Simulation summary

When C at an interstitial site ($\mathrm{C_{i}}$) in β-Ga$_2$O$_3$ (space group C2/m) (charge +3, spin 1/2, about Cs symmetry, nucleus: O with 1 C at 1.37 Å and 2 Ga at 1.97 to 2.15 Å, 1.37 Å from the atom with the most spin, mean of 2 alike) is calculated with HSE06 (remark: this charge is never the stable one), the ¹⁷O isotropic hyperfine coupling constant is -29.8 MHz, the oxygen-17 anisotropic hyperfine constant b, defined by A∥ = a + 2b is -18.1 MHz, the spin density integrated over the atom's Voronoi cell is 0.096 electrons, the s-orbital spin population in the atom's PAW sphere is 0.004 electrons and the PAW-sphere p spin population of the atom is 0.069 electrons.
When Mo incorporated on the Te sublattice (MoTe) in paratellurite (TeO$_2$) is calculated with DD-RSH-CAM, the r$_{min}$(Mo–O), charge state q = +2 is 1.67 Å, the off-center displacement of Mo (charge state +2) is 0.13 Å, the r$_{min}$(Mo–O), charge state q = 0 is 1.65 Å, the off-center displacement of Mo (charge state 0) is 0.20 Å, the r$_{min}$(Mo–O), charge state q = -1 is 1.66 Å and the off-center displacement of Mo (charge state -1) is 0.17 Å.
When a Zn atom (neighbours O at 1.93, 1.96 and 2.00 Å; H at 1.72 Å; nearest metal Zn at 2.65 Å; 1.72 Å from the defect) at interstitial H (charge -1; as H on metal; nearest metals Zn at 1.7 Å, Zn at 1.9 Å, Zn at 2.3 Å, Zn at 2.6 Å and Zn at 3.1 Å) in amorphous In-Zn oxide (In:Zn = 1:5) is calculated with r2SCAN (remark: such values missed their lab check; a learned potential made the glass; usually not the lowest form at this charge; the sign means little, as η is near 1), the nuclear quadrupole coupling constant C_Q of ⁶⁷Zn is -15.1 MHz and the EFG asymmetry parameter η is 0.91.
We ran rev-vdW-DF2 on B2(a) → 2 B(a) over Ir(211) (remark: this method missed its lab check; the saddle has no imaginary mode on a rigid slab; the barrier may be too low, as DFT didn't follow the whole path) and found that its reaction barrier measured from the adsorbed reactant is 0.24 eV.
When Si$_2$H$_6$* dissociation to 2 SiH$_3$* on Mo(110) pre-covered with 10.7 O atoms/nm² (surface cell area 1.12 nm²) is calculated with optB88-vdW//rev-vdW-DF2 (remark: the same calculation in rev-vdW-DF2 missed its lab check on clean surfaces' barriers; the layer has a lower arrangement that the search missed; the layer rearranges into a higher form than its reference, and a lower one may exist), the transition-state energy referenced to the vapor-phase reactant is -0.34 eV.
When Mo$_5$Si$_3$(110)-Si surface carrying an atomic Cl adlayer (surface cell area 1.01 nm²) is calculated with rev-vdW-DF2 (remark: not checked against measurements), the average formation energy per adsorbate with respect to Cl$_2$ gas, 1.0 adsorbates/nm² is -2.47 eV, the average formation energy per adsorbate with respect to Cl$_2$ gas, 2.0 adsorbates/nm² is -2.45 eV, the average formation energy per adsorbate with respect to Cl$_2$ gas, 3.0 adsorbates/nm² is -2.42 eV, the average formation energy per adsorbate with respect to Cl$_2$ gas, 5.0 adsorbates/nm² is -2.23 eV, the average formation energy per adsorbate with respect to Cl$_2$ gas, 6.0 adsorbates/nm² is -2.17 eV and the average formation energy per adsorbate with respect to Cl$_2$ gas, 7.0 adsorbates/nm² is -2.08 eV.
We ran HSE06 on polar orthorhombic (Pca21) Hf$_{0.75}$Zr$_{0.25}$O$_2$ with Ba on 3.12% of the cation sites and compensating vacancies on 1.56% of the O sites (fully relaxed Hf$_{23}$Zr$_8$BaO$_{63}$ supercell, one special quasi-random structure) (remark: not checked against measurements) and found that its unit-cell dimension a is 5.273 Å, its lattice parameter b is 5.044 Å and its c-axis lattice constant is 5.095 Å.
We ran r2SCAN+rVV10 on the reaction B-C + HF → B-F + H-C of one molecule with one B-C bond in amorphous SiBCN network in which 8% of the atoms are hydrogen (simulation cell Si$_{28}$B$_{24}$N$_{54}$C$_8$H$_{10}$) (at one 1.55 Å bond picked for a low transition state, with the attacked B bonded to 2 N and 1 C, and the leaving C to 3 B and 1 Si at angles of 93°, 99° and 105° to the bond, at the transition state) (remark: the glass is a bond-switching model) and found that its q$_{Bader}$(attacked B) is 2.24 e, its QTAIM charge of the leaving C atom is -2.37 e, its Bader charge on the F atom of the molecule is -0.76 e and its AIM charge on the hydrogen atom being transferred is 0.42 e.